Calculated properties

Within DD-RSH-CAM, Pd at an interstitial site (Pd_i) in triclinic ordered GeSe0.25S0.75 (#2) (an ordered alloy) (remark: a lower state may be missing; a further charge may be stable; a charge may not be stable; this method missed its lab check) is found to have a highest stable charge q of 2 e.
Within PBEsol ΔSCF on r2SCAN+rVV10 geometries, a C atom (in C9H17N2Zr; bonded to H, 2 C and Zr; one of 5 alike) of reacted ZrCp(NMe2)3 (split into C9H17N2Zr (on Si and Ti) and C2H6N (on Ti)) on clean (001) face of TiSi2 in the C54 structure (coverage 0.64 per nm²) (remark: not checked against measurements; the thin slab distorts; the surface is metastable, as it has a lower form; other products may be lower; a charge-transfer final state, so the main line may lie higher) is found to have a core-level C 1s binding-energy shift (relative to C bonded to H, 2 C and Zr in gaseous ZrCp(NMe2)3, after adding the adsorbate-free surface's work function) of -1.11 eV.
neutral Al–N bond hydrolysis in Al(OH)F(H2O)–NHAl(OH)2(H2O) (AlN cluster model) in water (3 further explicit waters, in pure water, hydrolysis) was studied in r2SCAN-D4/SMD//B3LYP-D4 (remark: this method missed its lab check; the metal has fewer neighbors than in many solids, so may react far more easily than its film; the metal may hold too few waters; ωB97M-V's barriers on metals are below measured ones; forms with a further bridge, which can be much lower, were left out), where its effective activation Gibbs energy at 25 °C (maximum rise above the lowest preceding minimum, reactants included) equals 48.9 kJ mol⁻¹ and its base-10 logarithm of the per-bond Eyring rate (s⁻¹) in neat water at 25 °C equals 4.2.
The recoil ejection of OH from the surface of initially bare α-quartz SiO2(0001), closed by siloxane bridges, then modified (added HCl: 3.5 per nm²) (kick along the outward normal to the group OH as a whole, which has 1 O-Si bond to the surface and whose O lies 0.72 Å below the highest atom, 1.44 nm² cell at 0 K, one trajectory after a recoil of 6.983 eV) was studied in r2SCAN molecular dynamics, where its maximum atomic displacement in the slab as the OH clears the surface equals 0.46 Å.
Within RPBE on r2SCAN geometries, vacancy-mediated Ta diffusion in cubic Mo3Si (#223) (on Mo's site, paired with a vacancy of Mo) (remark: the same calculation in r2SCAN missed its lab check; an upper bound) is found to have an E_a for diffusion at constant c_v of 3.01 eV.
The reaction O-Hf(C5H5)(NMe2)2* + H2O → O-Hf(C5H5)(NMe2)(OH)* + HNMe2 (co-reactant's ligand exchange; following O-H* + HfCp(NMe2)3 → O-Hf(C5H5)(NMe2)2* + HNMe2; the grafted Hf is bonded to one O and one OH of the surface) on amorphous HfO2 surface with an OH density of 6.7 nm⁻² (1.19 nm² cell) was studied in RPBE//r2SCAN+rVV10 (remark: not checked against measurements; one patch of a glass that a learned potential made), where its adsorption energy prior to reaction, negative for binding equals -0.27 eV, its E(separated products) − E(separated reactants) equals -1.64 eV, its reaction energy from separated reactants to adsorbed products, before desorption equals -1.32 eV and its energy of desorption of the gaseous product equals -0.32 eV.
Within PBEsol ΔSCF on r2SCAN geometries, a vacancy on the Cd sublattice neighboring a vacancy on the Cd sublattice (V_Cd–V_Cd) in zinc-blende CdTe (#216) (charge -2, atom: Cd with 3 Te at 2.76 to 2.79 Å, 5.1 Å from the defect) (remark: such values missed their lab check, which had only other elements) is found to have a Cd 3d core-level binding energy shift from the defect-free crystal of 0.13 eV.
A Zn atom (neighbours O at 1.89, 1.90, 2.07 and 2.12 Å; nearest metal Zn at 2.89 Å; 2.42 Å from the defect) at interstitial H (charge +1; as a hydroxyl; nearest metals Zn at 2.4 Å, Zn at 2.5 Å, In at 2.7 Å, In at 2.7 Å and Zn at 3.0 Å) in a-In-Zn-O (cation ratio In:Zn = 1:2) was studied in r2SCAN ΔSCF (remark: not checked against measurements; a learned potential made the glass; without the cell's charged background, about 0.2 eV higher per unit of positive charge), where its core-electron binding energy shift ΔCEBE of Zn 2p from the Zn mean in the defect-free film equals 0.49 eV.
Within LAK on r2SCAN geometries, an O atom (bonded to 3 Ga; 2.89 Å from the defect) at an O vacancy (charge +2; the missing O was bonded to 3 Ga; nearest metals Ga at 2.3 Å, Ga at 2.3 Å, Ga at 2.5 Å, Ga at 3.1 Å and Ga at 3.1 Å) in glassy Ga2O3 (remark: such values missed their lab check; a learned potential made the glass) is found to have a ¹⁷O NMR quadrupolar coupling parameter C_Q of 5.40 MHz.
oxygen vacancy in amorphous In–La–O (In:La = 5:1) was studied in DD-PBE0 (remark: a learned potential made the glass; not checked against measurements; some of its traps are shallow in r2SCAN, and may ionise in a larger cell; at some sites another trap is over 1 eV lower), where its standard deviation among sites of the thermodynamic charge transition level (+2/0) equals 0.46 eV, its site-to-site variation (standard deviation) of the +2/0 level, after any energetically favorable hop at each charge equals 0.47 eV and its standard deviation over sites of the +2/0 transition level, both charges at one site equals 0.50 eV.
C trapped at a vacancy of W in tetragonal WSi2 (#139) (C next to 5 Si, including the vacancy's formation, C taken from diamond, removed W referred to the pure element) was studied in r²SCAN (remark: not checked against measurements; vacancy energies converge slowly with the cell's size in this crystal), where its E_sol (no ZPE) equals 6.01 eV.
An O atom (bonded to 2 Ga and 1 Zn at 1.82 to 1.96 Å) in amorphous mixed oxide of indium, gallium and zinc in the atomic proportions 1:2:1 (defect-free, quenched sample 8) was studied in r2SCAN with semicore states (remark: such values missed their lab check; a learned potential made the glass), where its ¹⁷O NMR quadrupolar coupling parameter C_Q equals 5.75 MHz.
Within TASK on r2SCAN+rVV10 geometries, a wurtzite Al0.86B0.14N(0001) capacitor with short-circuited W(111) electrodes (8 cation planes thick, ordered alloy with zigzag chains of the rarer cation, bcc W strained to fit the film, abrupt single-domain model) (remark: not checked against measurements) is found to have a through-thickness electric field in the film (positive along P, negative against it) of -4.8 MV/cm.
The reaction Si3H8(g) + H* → SiH3* + Si2H6(g) (exchange with a surface group; the molecule's Si atom gives one of its own H atoms to the leaving group, and takes the surface's) at a surface Si atom at a step's edge on hydrogen-covered silicon (001)-2×1 surface containing nonrebonded SB steps (4.73 nm² cell) was studied in rev-vdW-DF2//r2SCAN+rVV10 (remark: not checked against measurements), where its activation barrier, largest rise from a minimum to a saddle equals 1.54 eV and its reverse activation barrier, largest minimum-to-saddle rise equals 1.55 eV.
A C atom (in C8H21N2Si; bonded to 2 H, N and C; C-N 1.46 Å, C-C 1.52 Å; one of 2 alike) of reacted SiH2(NEt2)2 (split into C8H21N2Si (on W) and H (on W)) on bare (110)-oriented tungsten surface (coverage 0.67 per nm²) was studied in PBEsol ΔSCF on r2SCAN+rVV10 geometries (remark: its lab check passed, but had no case like this; other products may be lower; the hole is probably overscreened in this small cell; a charge-transfer final state, so the main line may lie higher), where its E_B(C 1s) (E_F = 0, calibrated to one experimental line) equals 285.97 eV.
Within DD-PBE0 on HSE06 geometries, substitutional C on the Al site neighboring substitutional C on the O site (C_Al–C_O) in α-Al2O3 (charge 0, spin 1/2, about C1 symmetry, nucleus: C with 1 C at 1.34 Å and 3 Al at 2.06 to 2.23 Å, part of the defect and with the most spin) is found to have a carbon-13 contact hyperfine coupling of 48.9 MHz, an axial component b of the carbon-13 hyperfine tensor (A∥ = a + 2b) of 68.0 MHz and a net unpaired spin inside the atomic Voronoi polyhedron of 0.707 electrons.